Simulation summary

Q: What does DFT-r2SCAN give for As impurity at the Σ9 (114)[11̄0] symmetric tilt grain boundary in body-centered cubic Mo (Mo substitutional site, 1.5 Å off the boundary plane, 1 solute/0.84 nm²) (remark: this method missed its lab check)?
A: The solute segregation energy, referenced to a substitutional site in bulk Mo (negative values favour segregation) is -1.04 eV.

Task: estimate the DFT-r2SCAN result for palladium at the coincidence-lattice interface of molybdenum (110) with the nitrogen-terminated (111) face of TiN (one solute atom per 0.98 nm², with TiN strained 0.2% and -2.7% to fit a 14:13 surface-cell match at 0.8° rotation) (remark: not checked against measurements; an idealized interface, with no sites tried inside the TiN).
Answer: segregation energy at the preferred site with respect to the substitutional position in bulk Mo (negative = exothermic) -0.81 eV